crystal & symmetry & system & functional & remark & ΔE$_{f}$ [eV] \\
\hline
TaWSSe3 & P3m1 & neutral Se interstitial, 24-atom cell, from the pure elements & LDA & doubtful: it includes the strain energy of another functional's geometry & 2.65 \\
ordered Mg$_{0.75}$Zn$_{0.25}$O & P4/mmm & neutral point defect H$_{\mathrm{i}}$, biaxially strained by +1.6% in the (001) plane, supercell of 32 atoms, pure-element chemical potentials & PBE+D3(BJ) & doubtful: it includes the strain energy of another functional's geometry & 2.80 \\
InAlN2 & R-3m & neutral In vacancy, 28-atom cell, from the pure elements & TPSS & doubtful: it includes the strain energy of another functional's geometry & 3.24 \\
Nb$_{6}$AlSb & Pm$\bar{3}$ & neutral point defect V$_{\mathrm{Al}}$, 32-site supercell, all Δμ = 0 relative to the elemental phases & GGA-PBEsol & doubtful: it includes the strain energy of another functional's geometry & 4.60 \\